DFT results

Within PBEsol, a (112̄0) slab of PbSiGe₂ (space group R3m, no. 160) (8.3 Å film) is found to have an average distance from each atom to its closest neighbor of 2.489 Å, a geometric slab thickness excluding atomic radii of 7.570 Å and a closest atom–atom distance of 2.407 Å.
Within PBE+D3, In₄CN₃ (space group Pm3̄m, no. 221) is found to have an electronic density of states near the Fermi level (within about 0.4 eV) of 0.312 states/eV per atom.
A (110) slab of lanthanum aluminum germanide (space group I4₁md, no. 109) (4.6 Å film) was studied in PBE, where its average distance from each atom to its closest neighbor equals 2.703 Å, its geometric slab thickness excluding atomic radii equals 3.167 Å and its closest atom–atom distance equals 2.495 Å.
NaLiNb2O6 (space group R3) was studied in PBE (remark: doubtful: it includes the strain energy of another functional's geometry), where its formation energy referenced to the R3c phases of LiNbO₃ and NaNbO₃ equals 16.27 meV/atom.
Within MACE-MPA-0 (machine-learned potential), Ti2NbVSi8 (space group Pmm2) is found to have a bulk modulus of 138 GPa.
A (112̄0) slab of CdMgSe₂ (space group P3m1, no. 156) (8.5 Å film) was studied in HSE06@PBE, where its ionization potential equals 6.60 eV.
A neutral Se vacancy (3-fold site) in Nb4VSe8 (space group P63/mmc) (26-atom cell, from the pure elements) was studied in PBEsol, where its E_f equals 3.38 eV.
Within PBEsol, a neutral oxygen vacancy (site 2 of 8) in Ti₂ZrHfO₈ (space group Cm, no. 8) (36-atom cell) is found to have a mean outward relaxation of the nearest neighbours around the defect of 0.015 Å and a maximum host-atom displacement of 0.150 Å.
A neutral iodine vacancy in a sheet of magnesium diiodide (36-atom cell, I-rich) was studied in r²SCAN (remark: doubtful: it includes the strain energy of another functional's geometry), where its E_f equals 3.55 eV.
A (101̄0) slab of iron palladium (space group P6₃/mmc, no. 194) (7.0 Å film) was studied in PBEsol, where its γ_surf equals 1.84 J/m2.
Within PBEsol, a (101) slab of Cu₂SrAs₂ (space group I4/mmm, no. 139) (3.9 Å film) is found to have an electron work function of 4.61 eV.
Within MACE-MPA-0+D3(BJ) (machine-learned potential), MoWS₄ (space group Pmmn, no. 59) is found to have a cell volume per atom of 18.0 Å^3/atom.
Within PBE+D3(BJ), an ultrathin sheet of BiSbSe₂Te (space group R3m, no. 160) (3 layers) is found to have an electron affinity of 4.75 eV.
Within SevenNet-0 (machine-learned potential), CdZn₃O₄ (space group P4̄3m, no. 215) is found to have a G_Hill of 31.53 GPa, an E_VRH of 87.03 GPa, a highest zone-center phonon frequency of the computed cell of 484.7 cm⁻¹, a formation energy referenced to the F4̄3m phases of ZnO and CdO of 19.08 meV/atom, a Poisson's ratio ν_H in the Hill approximation of 0.380 and a longitudinal sound velocity v_l (polycrystalline) of 5.333 km/s.
Sn₆CuAuAg₄ (space group R3̄, no. 148) was studied in r²SCAN (remark: doubtful: the cell and its end members may not have kept one structure), where its formation energy referenced to the R3̄ phases of Au₅CuSn₆ and Ag₅CuSn₆ equals 4.021 meV/atom.
Within PW91, a (112̄0) slab of CdMgS₂ (space group P3m1, no. 156) (8.2 Å film) is found to have an ionization potential of 6.40 eV.
Within PBE, Na6CuAgO4 (space group R-3) is found to have a calculated VBM–CBM gap of 1.53 eV.
Vanadium at the hafnium position in HfTeF₂ (space group P4/mmm, no. 123) (1 in 8) was studied in PBEsol (remark: doubtful: the moment doesn't fit the electron count, so bands are partly filled on this k-mesh), where its net spin magnetisation per cell equals 1.564 μB and its maximum site-projected spin moment equals 1.993 μB.
Within LDA, a (110) slab of CuPt (space group P4mm, no. 99) (7.7 Å film) is found to have a γ_surf of 2.32 J/m2.
A neutral tantalum antisite on the tungsten site in WTa₇ (space group Im3̄m, no. 229) (32-atom cell, Ta-rich) was studied in PBE, where its E_f equals 0.01 eV.
Within LDA, a (001) slab of Nb₂Ta₃ (space group C2/m, no. 12) (15.4 Å film) is found to have an electronic density of states near the Fermi level (within about 0.2 eV) of 1.139 states/eV per atom.
Within PBE, a thin film exposing the (101̄0) face of tantalum(III) nitride (about 8 Å thick, with Mo for the outermost Ta) is found to have an electronic density of states near the Fermi level (within about 0.2 eV) of 0.653 states/eV per atom, a spin polarisation near the Fermi level of -6.11 % and a maximum site-projected spin moment of 0.332 μB.
Nitrogen at the oxygen position (next to 2 Ti) in NbTiBa₂O₆ (space group Cmmm, no. 65) (1 in 18) was studied in r²SCAN, where its electronic density of states near the Fermi level (within about 0.4 eV) equals 0.191 states/eV per atom.
A neutral As-on-Sb antisite (site 2 of 5) in InGa6As2Sb5 (space group R3m) (42-atom cell, from the pure elements) was studied in PBEsol, where its E_f equals -0.27 eV.